Computed values

We ran r2SCAN meta-GGA on PtCuAu in Cmcm and found that its Fermi-level DOS projected onto Pt 5d orbitals (per eV per Pt atom) is 0.50, its Fermi-level DOS projected onto Cu 3d orbitals (per eV per Cu atom) is 0.16 and its Fermi-level DOS projected onto Au 5d orbitals (per eV per Au atom) is 0.14.

When Sr3Pd4Zn2 in C2/m is calculated with r2SCAN meta-GGA, the bulk modulus is 60 GPa.

When LaYNiRh in Amm2 is calculated with r2SCAN meta-GGA, the product of resistivity and electron mean free path along the least favourable axis is 18.6 ×10⁻¹⁶ Ω m².

We ran r2SCAN meta-GGA on WNi4Pd in F-43m and found that its density of states at the Fermi energy is 0.77 per eV per atom.

We ran r²SCAN+rVV10 on the 119Sn Mössbauer spectrum of Sr5SnSe6 in C2/m and found that its δIS (Sn, rel. to CaSnO3 or SnO2) is 4.01 mm/s, its QS(Sn) is 0.00 mm/s, its principal EFG component Vzz at the Sn site is 0.024 ×10²¹ V/m² and its electric field gradient asymmetry η at the tin nucleus is 0.86.

We ran r2SCAN meta-GGA on Pt9Cu2Au in P4/mmm and found that its reflectivity (450 nm) is 67 %, its reflectivity (550 nm) is 74 %, its reflectivity (633 nm) is 74 % and its reflectivity (650 nm) is 74 %.

When LaY2P3 in P-3m1 is calculated with r2SCAN meta-GGA, the real part of the relative permittivity at 633 nm is 8.3 and the absorptive part ε2 of the complex permittivity for 633 nm light is 9.4.

When Hf2PtAu in P21/m is calculated with r2SCAN meta-GGA, the DOS at the Fermi level (SOC included) is 0.59 per eV per atom.

We ran r2SCAN meta-GGA on SrNiAl4 in Pmma and found that its shear modulus is 49.8 GPa, its Young's modulus (Y) is 116 GPa, its Poisson's ratio is 0.17, its theoretical density is 3.69 g/cm³, its bulk modulus (K) is 53.0 GPa and its universal anisotropy index A^U is 1.1.

We ran r2SCAN meta-GGA on MnAu5Al2 in Pbam and found that its nearest-neighbour Au–Al distance is 2.67 Å and its nearest-neighbour Mn–Au distance is 2.68 Å.

When scheelite-type NH4TcO4 is calculated with r²SCAN+rVV10, the avg. Bader vol. (N) is 14.2 Å^3, the avg. Bader vol. (H) is 2.5 Å^3, the avg. Bader vol. (Tc) is 10.6 Å^3 and the avg. Bader vol. (O) is 17.4 Å^3.

We ran r2SCAN meta-GGA on La2HfZrPt2 in Ibam and found that its DOS at the Fermi level (SOC included) is 0.79 per eV per atom and its SOC-corrected cohesive energy is 5.86 eV atom⁻¹.

We ran r2SCAN meta-GGA on LaNiPdGa in P-3m1 and found that its absolute value of the nuclear quadrupole coupling constant of nickel is 25.9 MHz, its Ni NQR frequency ν_NQR (highest line) is 12.9 MHz, its principal EFG component Vzz at the Pd site is 6.85 ×10²¹ V/m², its electric field gradient asymmetry η at the palladium nucleus is 0.00, its absolute value of the nuclear quadrupole coupling constant of palladium is 109 MHz and its Pd NQR frequency ν_NQR (highest line) is 32.8 MHz.

We ran r²SCAN+rVV10 on Cs3RbTl2Br6 in C2/m and found that its nearest-neighbour Tl–Br distance is 3.36 Å, its nearest-neighbour Rb–Br distance is 3.40 Å and its nearest-neighbour Cs–Br distance is 3.55 Å.

When the 121Sb Mössbauer spectrum of Ba3Ni2Sb4 in C2/m is calculated with r²SCAN+rVV10, the average Mössbauer isomer shift (IS) referenced to InSb is 0.60 mm/s.

We ran r2SCAN meta-GGA on Sr2Mg6Sn3 in P-62m and found that its number of interstitial electrons per formula unit is 1.24.

We ran r2SCAN meta-GGA on IrZnGa4 in I4/mcm and found that its shear modulus is 25.4 GPa, its Young's modulus (Y) is 70.5 GPa, its Poisson's ratio is 0.39, its theoretical density is 9.05 g/cm³, its bulk modulus (K) is 105 GPa and its universal anisotropy index A^U is 5.3.

When Pb2EuAl3O8 in Pn-3m is calculated with r2SCAN meta-GGA, the electron effective mass for density of states calculations is 11 mₑ, the effective conduction band density of states (300 K) is 8.8e+20 cm^-3, the energy distance to the next-lowest conduction band with the same spin orientation is 0.00 eV, the absolute energy difference between the majority- and minority-spin conduction band edges is 2.53 eV, the hole eff. mass is 24 mₑ and the hole density-of-states effective mass is 11 mₑ.

We ran r2SCAN meta-GGA on Ni8As in I4/mmm and found that its average Ni Bader charge is 0.02 e and its average As Bader charge is -0.16 e.

We ran r2SCAN meta-GGA on NbVIr2Ge2 in Pm and found that its electron effective mass for density of states calculations is 0.51 mₑ, its effective conduction band density of states (300 K) is 9e+18 cm^-3, its splitting between the lowest and second-lowest conduction bands is 0.06 eV, its hole eff. mass is 0.80 mₑ, its hole density-of-states effective mass is 1.2 mₑ and its effective density of states in the valence band at 300 K is 3.3e+19 cm^-3.

We ran r2SCAN meta-GGA on CaAu2(SO4)4 in C2/m and found that its stiffness coefficient c46 is 2.4 GPa.

When Y2AsP in P4/mmm is calculated with r2SCAN meta-GGA, the interband ε2 at 3 eV is 9.1 and the interband ε2 at 5 eV is 9.0.

We ran r²SCAN+U+rVV10 on VO2Te in C2/m and found that its nearest-neighbour V–O distance is 1.87 Å and its shortest Te–Te bond length is 2.94 Å.

We ran r²SCAN+U on CoAlIrO6 in P-31c and found that its ωp is 0.77 eV, its rms band velocity at the Fermi level is 1.40 ×10⁵ m/s, its ρλ is 122 ×10⁻¹⁶ Ω m², its minimum plasma frequency is 0.68 eV, its maximum plasma energy ħω_p is 0.80 eV and its ρλ along the most favorable axis is 115 ×10⁻¹⁶ Ω m².

When Li2UGeTe4 in P2/m is calculated with r²SCAN+rVV10, the magnitude of the spin contribution to the uranium magnetic moment in the presence of SOC is 2.02 μ_B.

When CaAuIn in P-6m2 is calculated with r2SCAN meta-GGA, the ωp is 5.44 eV, the rms band velocity at the Fermi level is 8.22 ×10⁵ m/s, the ρλ is 14.4 ×10⁻¹⁶ Ω m², the minimum plasma frequency is 5.22 eV, the maximum plasma energy ħω_p is 5.86 eV and the ρλ along the most favorable axis is 13.5 ×10⁻¹⁶ Ω m².

We ran r2SCAN meta-GGA on VSbS2 in C2/c and found that its stiffness coefficient c46 is -4.2 GPa.

We ran r2SCAN meta-GGA on Sc3Cu4Ge4 in Immm and found that its average Sc Bader charge is 1.57 e, its average Cu Bader charge is -0.26 e and its average Ge Bader charge is -0.92 e.

We ran r²SCAN+rVV10 on RbTlWS4 in P21/m and found that its effective mass of electrons along the crystallographic b axis is 0.69 mₑ, its effective electron mass at 12° to the a direction is 1.2 mₑ and its electron m* at 12° relative to the a–b plane normal is 7.0 mₑ.

We ran r2SCAN meta-GGA on LaZnSbO in R-3m and found that its bulk modulus is 71 GPa.

We ran r2SCAN meta-GGA on EuPtAs in I41md and found that its average Eu Bader charge is 1.47 e, its average Pt Bader charge is -0.96 e and its average As Bader charge is -0.51 e.

When CrVWO6 in P-31c is calculated with r²SCAN+U, the magnitude of the spin contribution to the chromium magnetic moment in the presence of SOC is 2.41 μ_B, the magnitude of the spin contribution to the vanadium magnetic moment in the presence of SOC is 1.59 μ_B and the net spin magnetic moment including spin–orbit interaction is 5.00 μB per formula unit.